Computed values

* copper interstitial in hydrogenated SiCN glass, 39 at.% hydrogen, charge -1, Fermi level at mid-gap, mean over cells' lowest sites: r2SCAN (remark: not checked against measurements; the glass is a bond-switching model) solution energy referenced to bulk Cu 1.73 eV, E_sol (ref. free Cu atom) -2.16 eV
* W2N (space group #141), Al_W center: RPBE on r2SCAN geometries (remark: not checked against measurements; the host's order may not be its lowest) heat of solution of aluminum (references: bulk Al and bulk W) -0.62 eV
* Mo (space group Im-3m), interstitial He, most stable site, He next to 4 Mo, He taken from He gas: r2SCAN+rVV10 on rescaled r2SCAN geometries (remark: not checked against measurements) energy of solution ΔE_sol (ZPE not included) 5.39 eV, solution energy with zero-point vibrational energy (ZPVE) evaluated at the r2SCAN level 5.48 eV
* Si28B6P4O75 model of BPSG with three B and two P for every 14 Si, one NH3 molecule, at one cell's lowest site, centred 2.04 Å from the nearest atom of the undisturbed glass, closest contact N to B 1.61 Å: rev-vdW-DF2 on r2SCAN+rVV10 geometries (remark: not checked against measurements; the glass is a bond-switching model) incorporation energy relative to the isolated gas species (negative if bound) -1.36 eV
* W (space group #229), F trapped at a vacancy, F next to 5 W, including the vacancy's formation, F taken from HF with release of H2: RPBE on rescaled r2SCAN geometries (remark: not checked against measurements) energy of solution ΔE_sol (ZPE not included) 5.17 eV, solution energy with zero-point vibrational energy (ZPVE) evaluated at the r2SCAN level 5.10 eV
* Co (space group #194), N trapped at a vacancy, ferromagnetic, N next to 5 Co, including the vacancy's formation, N taken from NH3 with release of H2: r2SCAN on rescaled RPBE geometries (remark: not checked against measurements; this functional tends to overestimate metals' moments) energy of solution ΔE_sol (ZPE not included) 3.03 eV, heat of solution with the ZPE correction calculated in RPBE 2.61 eV
* Ta (space group Im-3m), W on Ta's site: optB86b-vdW on r2SCAN geometries (remark: not checked against measurements) solution energy of W relative to bulk W -0.17 eV
* TiAl3 (space group #139), Mg_Al center, the lowest of the inequivalent sites: r2SCAN (remark: not checked against measurements) heat of solution of magnesium (references: bulk Mg and bulk Al) 1.06 eV